DFT results

4H-SiC, complex formed by silicon-site titanium and a native carbon interstitial, 4H polytype, charge -1, spin 1/2, on the quasi-cubic site of Si, about Cs symmetry, nucleus: Ti with 5 C at 1.91 to 2.09 Å, part of the defect, 1.91 Å from the atom with the most spin
functional: HSE06
remark: transition-metal guests' couplings missed their lab check; the orbital term is left out, and may be large
axial component of the ⁴⁷Ti hyperfine tensor, (A∥ − a_iso)/2: 2.17 MHz

HfO2 (space group Pca21), F on O's site next to Ti on Hf's site, charge 0, spin 1/2, on the O site with 3 Hf at a mean 2.10 Å, about C1 symmetry, nucleus: Ti with 6 O at 2.04 to 2.39 Å and 1 F at 2.15 Å, part of the defect and with the most spin
functional: HSE06
remark: transition-metal guests' couplings missed their lab check; the electron may be partly the host's own; the orbital term is left out, and may be large
axial component of the ⁴⁷Ti hyperfine tensor, (A∥ − a_iso)/2: 18.2 MHz